Simulation summary

hafnium zirconium carbide Hf2ZrC3 in P2/m / DFT-r2SCAN (remark: doubtful: it includes the strain energy of another functional's geometry) / ΔE_f -1.1 eV per atom
chalcopyrite MgSiN2 / PBE0@PBE / computed energy gap 5.4 eV; vs expt.: MgSiN2 (Pna21): band gap = 5.6 eV (X-ray emission and absorption)